Simulation summary

Si3N4 on the polar faces of Al0.25Ga0.75N, N atom (bonded to 3 Si at 1.71 to 1.77 Å; 5.1 Å from the defect's centre; 3.9 Å into the amorphous Si3N4 from the interface at the metal face (0001) of Al0.25Ga0.75N) at an N vacancy (charge +1; 1.2 Å into the amorphous Si3N4 from the interface at the metal face (0001) of Al0.25Ga0.75N) in a stack
functional: HSE
remark: one small model of the interface
net charge on N from ground-state IAO population analysis: -1.10 e